| Crystal | Space group | Case | Method | Remark | Result | experiment |
|---|---|---|---|---|---|---|
| Sc8Ir4ZnIn | C2/m | - | PET-OMat-S (machine-learned potential) | - | shear modulus (Hill average) 33.82 GPa; Young's modulus (Hill average) 91.76 GPa; highest zone-centre vibration of the computed cell 283.0 cm⁻¹; energy of mixing from Sc4Ir2In and Sc4Ir2Zn in the R-3m structure 5.906 meV/atom; Poisson's ratio (Hill average) 0.356; longitudinal speed of sound in a polycrystal 4.396 km/s | - |
| La2Cr2C3 | C2/m | Mo substituting for Cr, 1 in 8 | DFT-r2SCAN | - | substitution energy -0.1 eV | - |
| YSc2S3 | P-3m1 | (11-20) surface, 7.4 Å film | SOGGA | - | density of states within about 0.2 eV of the Fermi level 0.557 states/eV per atom | - |
| orthorhombic W3Ta3Al2 | Pmm2 | - | DFT-PBEsol | - | transverse speed of sound in a polycrystal 2.482 km/s; elastic Debye temperature 328.1 K | - |
| rhombohedral K3Ag3As2 | R-3m | - | DFT-HSE06 | - | theoretical band gap 1.9 eV | - |
| Ir3Co4 | R-3m | (11-20) surface, 5.2 Å film | DFT (LDA) | doubtful: it includes the strain energy of another functional's geometry | surface energy 3.5 J/m2 | - |
| Mg3Pd2AuGa3 | P-62m | Mn substituting for Mg, 1 in 9 | DFT-r2SCAN | - | substitution energy 0.4 eV | - |
| NaCaIrH6 | F-43m | neutral H vacancy, 72-atom cell, from the pure elements | N12 | doubtful: it includes the strain energy of another functional's geometry | formation energy 1.7 eV | - |
| corundum-type In2O3 | R-3c | (0001) surface, 7.3 Å film | DFT-r2SCAN | - | theoretical band gap 2.1 eV | bulk In2O3 (corundum type, R-3c): band gap = 3.0 eV (approximate) |
| rhombohedral ZnAlPS | R3m | - | HISS | - | theoretical band gap 3.4 eV | - |
| orthorhombic RbKAuAs | Ama2 | - | PET-OMat-S+D3(BJ) (machine-learned potential) | - | bulk modulus 21 GPa | - |
| Fe4Ni5 | Immm | (010) surface, 4.4 Å film | DFT-PBEsol | - | mean distance to the nearest neighbour 2.390 Å; shortest distance between two atoms 2.267 Å | - |
| Y2MnNiO6 | C2/m | neutral Mn-on-Y antisite, 40-atom cell | DFT-r2SCAN | - | mean outward shift of the defect site's first shell of neighbours -0.064 Å; largest shift of a host atom 0.228 Å | - |
| Ca3MgIn4 | P4/mmm | (110) surface, 5.3 Å film | DFT-r2SCAN | doubtful: the cells may differ in a second way, such as a distortion that only some of them made, so their differences needn't come from the stated change | work function 3.1 eV | - |
| tetragonal Ru4IrNiAl6 | P4mm | neutral V_Ru (site 3 of 4), 48-atom supercell, elemental reference states | PET-OMAD-S (machine-learned potential) | - | formation energy 1.3 eV | - |
| Ti3RhCo4Ir4 | P2/m | - | DFT-PBEsol | - | bulk modulus 278 GPa | - |
| MnNiSTe | R3m | - | TASK | doubtful | magnetic moment 0.9 μB/atom | - |
| cubic K2NiF6(110) | Fm-3m | film thickness 11.4 Å | DFT (LDA) | - | ionization potential 8.0 eV | - |
| monoclinic CsBiO2 | C2/c | Pb_Bi, 1/8 substitution | GW (G0W0 from r2SCAN) | - | theoretical widest gap near the Fermi level 1.871 eV; theoretical gap between filled and empty levels 1.802 eV | - |
| orthorhombic CuC2N3 | Cmcm | Sc_Cu, 16.7% Sc-doped | HSE06+D3(BJ) | - | theoretical widest gap near the Fermi level 2.437 eV; theoretical gap between filled and empty levels 0.022 eV | - |
| hexagonal BaPd6Ge4 | P-6m2 | neutral V_Ge (10-fold site), cell size N_atoms = 33 | DFT-PBEsol | - | density of states within about 0.4 eV of the Fermi level 0.428 states/eV per atom | - |
| rhombohedral MgCd3SeTe3 | R3m | - | GW (G0W0 from r2SCAN) | - | theoretical widest gap near the Fermi level 1.700 eV; theoretical gap between filled and empty levels 1.700 eV | - |
| RuFeIr3 | - | (001)-oriented film, thickness: approx. 10 Å, indexing: ordered cell, substitution: Co for outermost Ir | DFT-HSE06 | doubtful | work function 4.7 eV | - |
| triclinic InAlPAs | P1 | neutral V_P (next to 3 Al and 1 In), cell size N_atoms = 32 | DD-r2SCANH | - | theoretical gap between filled and empty levels 0.728 eV; net spin moment of the cell 1 μB; largest spin moment on one atom 0.118 μB | - |